Calculated properties

At the r²SCAN+rVV10 level, iPrOH adsorbed on Si(100)-(2×1), with one F on each dimer atom (molecular adsorbate, areal density 0.85 nm⁻²) shows a shortest nonbonded distance from O of the adsorbed species to Si of the substrate surface of 3.05 angstrom and a largest C-O bond length change upon adsorption of 0.023 angstrom.